We ran DD-r²SCAN on the P_Si-V_Ge associate in zinc-blende Si₀.₅Ge₀.₅ (an ordered alloy, net spin 1 μB at charge 0 and 0 μB at charge -1) (remark: the same atoms are lower as another defect; a lower electronic state was found; other motions may carry the capture; such barriers missed their lab check, and real ones can be far lower) and found that its nonradiative electron capture barrier in the Marcus approximation, charge state 0 before capture is 0.11 eV. When a Si dangling bond (backed by two C and one N) with added S near the interface of nitrided SiO2 on 4H-SiC(11-20) (0.7 Å into the 4H-SiC from interface 2) is calculated with HISS (remark: one site in one model; the site was built around H, so may be tight; a lower structure may be missing; not checked against measurements), the binding energy of S relative to a free S atom (positive if bound), charge state +1 before and after binding is 1.08 eV, the binding energy of S relative to a free S atom (positive if bound), charge state 0 before and after binding is 2.86 eV, the binding energy of S relative to a free S atom (positive if bound), charge state -1 before and after binding is 4.27 eV, the energy gained on binding a free S atom with the Fermi level at the top of the 4H-SiC valence band is 1.20 eV, the binding energy relative to an isolated S atom with the Fermi level at midgap of 4H-SiC (positive = bound) is 2.88 eV and the energy released on binding a free S atom with the Fermi level at the bottom of the 4H-SiC conduction band is 4.27 eV. When an O atom (neighbours Zn at 2.02 Å (which has 4 O), In at 2.12 Å (5 O), In at 2.16 Å (5 O), Zn at 2.26 Å (4 O); 1.61 Å from the defect) at an O vacancy (charge +2; the missing O was bonded to 2 In and 2 Zn; nearest metals Zn at 2.1 Å, Zn at 2.2 Å, In at 2.3 Å, In at 2.8 Å and In at 3.3 Å) in In-Zn-O in the amorphous phase (In:Zn at. ratio 1:1) is calculated with r2SCAN meta-GGA (remark: such values missed their lab check; a learned potential made the glass; the sign means little, as η is near 1), the C_Q(¹⁷O) is -2.98 MHz and the electric field gradient asymmetry parameter is 0.93. When the Al_Y-Hf_Y associate in cubic yttrium oxide (space group Ia3̄) (charge 0, spin 1/2, on the Y site with 6 O at a mean 2.28 Å and the Y site with 6 O at a mean 2.28 Å, about C1 symmetry) is calculated with PBEsol on HSE06 geometries, the spin population summed over all Al atoms is 0.01 electrons, the spin population summed over all Hf atoms is 0.00 electrons, the spin population summed over all O atoms is 0.39 electrons and the spin population summed over all Y atoms is 0.60 electrons. We ran rev-vdW-DF2 on a single Ga adatom on monolayer MoSe2 (remark: the same calculation in r2SCAN+rVV10 missed its lab check on metal adatoms) and found that its Ead, free-atom reference (negative for exothermic adsorption) is -1.224 eV. When a single O vacancy near where Al₂O₃ meets the As-terminated (001) face of GaAs (2.2 Å into the amorphous Al2O3 from interface 1, the upper As-terminated (001) face of GaAs against Al2O3, total charge +1, reaction: H in the O vacancy → the vacancy + H on a nearby anion) is calculated with HSE06 hybrid DFT (remark: one path at one site in one model; an end point may not be fully relaxed; more than one step, with one saddle converged; not checked against measurements), the Ea (forward) is 1.94 eV and the Ea,rev is 0.43 eV. We ran r2SCAN meta-GGA on an O atom (bonded to 2 In and 1 Ga; to 2 In and 2 Ga without the defect; 2.69 Å from the defect) at an O vacancy holding one H (charge -1; as H on metal; the missing O was bonded to 1 In, 1 Ga and 1 Zn; nearest metals Zn at 1.9 Å, Ga at 1.9 Å, In at 2.2 Å, Ga at 3.2 Å and In at 3.7 Å) in amorphous multicomponent oxide with In, Ga and Zn cations in a mole ratio of 3:2:1 (remark: not checked against measurements; a learned potential made the glass; metals trap two of the electrons, and in HSE06 such forms are almost never as stable as charge +1; without the cell's charged background, about 0.2 eV higher per unit of positive charge; with the core hole its sign may differ) and found that its initial-state O 1s binding energy relative to the average for oxygen in the defect-free film is -0.52 eV and its initial-state O 1s core-level shift (CLS) from the same atom's binding energy in the pristine structure is -0.50 eV. We ran LDA on r²SCAN+rVV10 geometries on a polar o-phase (Pca21) HfO₂ (101) film with 4 layers of metal ions and vacuum on both sides (polar axis c, 1×2 cell, with 1 × (O²⁻ added on the positive face and O²⁻ taken off on the negative face) per 73 Å² cell) (remark: not checked against measurements; the bare film is only metastable; it may have no barrier to the lower form; only metastable) and found that its per-pair energy of adding charges to the surfaces of the bare film (negative means energetically favourable) is -0.165 eV.